Computed values

rev-vdW-DF2 run on MoWSSe3 (P3m1, trigonal), neutral S on the Se site (site 3 of 3), 24-atom cell, from the pure elements finished: E_form = -0.52 eV
PBEsol+D3(BJ) run on Cd2Au3(001) slab (C2/m, monoclinic), 4.7 Å film finished: workfunction = 4.34 eV
DFT (PBE) run on WNi(110) slab (P4/mmm, tetragonal), 7.5 Å film finished: workfunction = 4.42 eV
r2SCAN meta-GGA run on IrLaP(110) slab (I41md, tetragonal), 5.8 Å film (remark: doubtful: it includes the strain energy of another functional's geometry) finished: surface energy σ = 1.13 J m⁻²
PET-OMAD-S (machine-learned potential) run on Ru3LaGe2 (P6/mmm, hexagonal) finished: cell volume per atom = 17.1 Å³ per atom
r2SCAN meta-GGA run on rock-salt PbSe (Fm-3m), (110) surface, 13.2 Å film finished: surface energy σ = 0.34 J m⁻²
DFT-LDA run on ordered Cd0.5Hg0.5Te(11-20) slab (R3m, rhombohedral), 9.4 Å film (remark: doubtful: it includes the strain energy of another functional's geometry) finished: surface energy σ = 0.29 J m⁻²
r2SCAN meta-GGA run on B3Sb2As(100) slab (Imm2, orthorhombic), 7.2 Å film finished: CBM depth below vacuum = 4.58 eV
DFT (PBE) run on Si2CGe (P3m1, trigonal), N at the C position, 1 in 9 finished: ΔE_sub = 0.06 eV
DFT (PBEsol) run on CuNb(10-10) slab (P63/mmc, hexagonal), 6.9 Å film finished: workfunction = 4.73 eV
WC run on 3R-MoSe2, 2D form, 2 layers (remark: doubtful) finished: IP = 5.00 eV
DFT (PBEsol) run on ThRu2 (I41/amd), Fe substituting for Ru, under +1% of biaxial strain in the (001) plane, 1 in 16 finished: ΔE_sub = 0.12 eV